Calculated properties

* dehydrated a-SiO2 surface carrying free OH groups (1.4 per nm²) alongside strained, exposed Si atoms, Si atom (bonded to 2 N and 2 C) of intact adsorbed SiMe2(NMe2)2, adsorption density 0.69 nm⁻²: r2SCAN ΔSCF on r2SCAN+rVV10 geometries (remark: not checked against measurements; one small patch, and a learned potential made the glass; the surface is metastable, as it has a lower form) XPS chemical shift of Si 2p3/2 relative to silicon bonded to 2 N and 2 C in gaseous BDMADMS 1.49 eV, initial-state part of the Si 2p3/2 shift (relative to Si bonded to 2 N and 2 C in gaseous SiMe2(NMe2)2) 2.21 eV, final-state (screening) part of the Si 2p3/2 shift (relative to Si bonded to 2 N and 2 C in gaseous SiMe2(NMe2)2) -0.72 eV